DFT results

H2O adsorbed on fluorinated bixbyite In2O3(111), with 10.1 F per nm², coverage 0.56 per nm², intact
functional: r²SCAN+rVV10
remark: one of several forms of this termination; a bond of the surface opens
shortest O-In bond length between adsorbate and surface: 2.18 angstrom
shortest O-H···F hydrogen bond length, from adsorbate H to acceptor F: 1.58 angstrom
largest change in oxygen-hydrogen bond length on adsorption: 0.042 angstrom